Simulation summary

## gaseous As(SMe)3, name: tris(methanethiolato)arsine
binary-encounter-Bethe (BEB) theory on G0W0 levels//ωB97X-D3(BJ) results
remark: this method missed its lab check
total electron-impact ionization cross section at the peak: 26.4 Å²

## H2* → 2 H* on I-precovered Ir(111) (5.8 I/nm²), in-plane cell area 1.03 nm²
r2SCAN+rVV10//rev-vdW-DF2 results
remark: not checked against measurements; an adsorbed state may be short-lived; only a state on top of the layer, and a chemisorbed one may have been missed
surface reaction energy ΔE, each adsorbate in its own cell: -1.09 eV

## adsorbate-free CoSi2(111) cut to expose an intact Si-Co-Si sandwich layer, surface Si atom (bonded to 3 Co and 3 Si, and to N of the adsorbate; level with the adsorbate-free surface's top heavy atom) beside intact adsorbed HNEtMe, adsorbate coverage of 0.91 per nm²
RPBE ΔSCF on r2SCAN+rVV10 geometries results
remark: its lab check passed, but had no case like this
binding energy of the Si 2p3/2 photoemission line (zero at the Fermi level, calibrated using one measured line): 99.53 eV
XPS chemical shift of Si 2p3/2 from the substrate component: 0.04 eV

## rhombohedral YOF (No. 166), selenium dopant on a fluorine site (SeF), chemical potentials referenced to the elemental phases
rev-vdW-DF2 with HSE06 band edges results
remark: not checked against measurements
E_form (EF at midgap): 7.67 eV
equilibrium charge state for a mid-gap Fermi level: -1 e